First-principles data

formula & symmetry & system & method & remark & result \\
\hline
corundum (aluminium oxide) & - & (H_i–La_Al) defect complex, in its lowest form at each charge & DFT (r2SCAN) & not checked against measurements & relaxation volume ΔV_rel of the -1 charge state, Fermi energy at the valence band edge 23.9 Å3; relaxation volume in charge state -1 with the Fermi level at the conduction band minimum 16.0 Å3; slope of defect formation energy vs. (001) biaxial tensile strain, charge state -1, Fermi level at VBM -958 meV/%; lowest slope of formation energy vs. tensile strain among defect orientations, uniaxial stress along [100], charge -1, Fermi level at the valence band maximum -421 meV/%; maximum strain derivative of the defect formation energy over orientations, uniaxial tension along [100], charge state -1, Fermi level at the VBM -267 meV/% \\
aluminum nitride & - & (O_N–Be_Al) defect complex, in its lowest form at each charge & DD-r2SCAN & not checked against measurements & defect relaxation volume for q = 0 -4.0 Å3; biaxial strain coefficient of the formation energy, (001) plane, tensile strain positive, charge state q = 0 55 meV/%; strain sensitivity of the defect formation energy under [100] uniaxial tensile stress, signed minimum over orientations (q = 0) 1 meV/%; highest slope of formation energy vs. tensile strain among defect orientations, uniaxial stress along [100], charge 0 57 meV/% \\
gallium(III) nitride & - & (Ge_Ga–Ca_Ga) defect complex, in its lowest form at each charge & hybrid DFT (HSE06) & not checked against measurements & relaxation volume ΔV_rel of the +1 charge state, Fermi energy at the valence band edge 10.2 Å3; relaxation volume in charge state +1 with the Fermi level at the conduction band minimum 16.3 Å3; slope of defect formation energy vs. (001) biaxial tensile strain, charge state +1, Fermi level at VBM -236 meV/%; lowest slope of formation energy vs. tensile strain among defect orientations, uniaxial stress along [100], charge +1, Fermi level at the valence band maximum -82 meV/%; maximum strain derivative of the defect formation energy over orientations, uniaxial tension along [100], charge state +1, Fermi level at the VBM -76 meV/% \\
baddeleyite-type hafnium dioxide & - & (Si_Hf–S_O) defect complex, in its lowest form at each charge & hybrid DFT (HSE06) & not checked against measurements & defect relaxation volume for q = 0 8.3 Å3; biaxial strain coefficient of the formation energy, (001) plane, tensile strain positive, charge state q = 0 12 meV/%; strain coefficient of the formation energy for uniaxial stress along [100], tension positive, charge state q = 0 -30 meV/% \\
bixbyite indium sesquioxide & - & (Ga_In–C_O) defect complex, in its lowest form at each charge & hybrid DFT (HSE06) & an unsure charge correction; not checked against measurements & relaxation volume ΔV_rel of the +4 charge state, Fermi energy at the valence band edge 17.6 Å3; relaxation volume in charge state +4 with the Fermi level at the conduction band minimum 41.3 Å3 \\
β-Ga2O3 & C2/m & C on O's site next to interstitial Ga, in its lowest form at each charge & DD-r2SCAN & not checked against measurements & relaxation volume ΔV_rel of the +1 charge state, Fermi energy at the valence band edge 20.9 Å3; relaxation volume in charge state +1 with the Fermi level at the conduction band minimum 28.1 Å3; slope of defect formation energy vs. (001) biaxial tensile strain, charge state +1, Fermi level at VBM -312 meV/%; strain sensitivity of the charged-state formation energy at the VBM, q = +1, uniaxial tensile stress along [100], signed per unit tensile strain -151 meV/% \\
zinc-blende GaAs & F-43m & Ir on Ga's site, in its lowest form at each charge & DFT (r2SCAN) & the spin is unsure & relaxation volume ΔV_rel of the -1 charge state, Fermi energy at the valence band edge -0.6 Å3; relaxation volume in charge state -1 with the Fermi level at the conduction band minimum -18.3 Å3; slope of defect formation energy vs. (001) biaxial tensile strain, charge state -1, Fermi level at VBM 3 meV/%; strain sensitivity of the charged-state formation energy at the VBM, q = -1, uniaxial tensile stress along [110], signed per unit tensile strain 2 meV/% \\
4H-silicon carbide & No. 186 & (B_C–As_Si) defect complex, in its lowest form at each charge & hybrid DFT (HSE06) & not checked against measurements & relaxation volume ΔV_rel of the +1 charge state, Fermi energy at the valence band edge 6.4 Å3; relaxation volume in charge state +1 with the Fermi level at the conduction band minimum 6.8 Å3; slope of defect formation energy vs. (001) biaxial tensile strain, charge state +1, Fermi level at VBM -167 meV/%; lowest slope of formation energy vs. tensile strain among defect orientations, uniaxial stress along [100], charge +1, Fermi level at the valence band maximum -113 meV/%; maximum strain derivative of the defect formation energy over orientations, uniaxial tension along [100], charge state +1, Fermi level at the VBM -25 meV/% \\
HZO & No. 7 & (Ti_Hf–N_O) defect complex, an ordered alloy, in its lowest form at each charge & hybrid DFT (HSE06) & not checked against measurements & relaxation volume ΔV_rel of the -1 charge state, Fermi energy at the valence band edge -1.2 Å3; relaxation volume in charge state -1 with the Fermi level at the conduction band minimum -3.0 Å3; slope of defect formation energy vs. (001) biaxial tensile strain, charge state -1, Fermi level at VBM 37 meV/%; strain sensitivity of the charged-state formation energy at the VBM, q = -1, uniaxial tensile stress along [100], signed per unit tensile strain 19 meV/% \\
low quartz (silicon dioxide) & - & (Ge_Si–F_O) defect complex, in its lowest form at each charge & hybrid DFT (HSE06) & not checked against measurements & relaxation volume ΔV_rel of the -1 charge state, Fermi energy at the valence band edge 4.2 Å3; relaxation volume in charge state -1 with the Fermi level at the conduction band minimum -12.6 Å3; slope of defect formation energy vs. (001) biaxial tensile strain, charge state -1, Fermi level at VBM -18 meV/%; lowest slope of formation energy vs. tensile strain among defect orientations, uniaxial stress along [100], charge -1, Fermi level at the valence band maximum -22 meV/%; maximum strain derivative of the defect formation energy over orientations, uniaxial tension along [100], charge state -1, Fermi level at the VBM 7 meV/% \\
hexagonal lanthanum(III) oxide & - & (V_La–Hf_La) defect complex, in its lowest form at each charge & DFT (r2SCAN) & not checked against measurements & relaxation volume ΔV_rel of the -2 charge state, Fermi energy at the valence band edge 3.9 Å3; relaxation volume in charge state -2 with the Fermi level at the conduction band minimum 3.3 Å3; slope of defect formation energy vs. (001) biaxial tensile strain, charge state -2, Fermi level at VBM -31 meV/%; lowest slope of formation energy vs. tensile strain among defect orientations, uniaxial stress along [100], charge -2, Fermi level at the valence band maximum -18 meV/%; maximum strain derivative of the defect formation energy over orientations, uniaxial tension along [100], charge state -2, Fermi level at the VBM 15 meV/% \\
rutile GeO2 & P42/mnm & interstitial Ag, in the lowest form on its migration path & DFT (PBEsol) & not checked against measurements & relaxation volume ΔV_rel of the +2 charge state, Fermi energy at the valence band edge 23.7 Å3; relaxation volume in charge state +2 with the Fermi level at the conduction band minimum 40.1 Å3 \\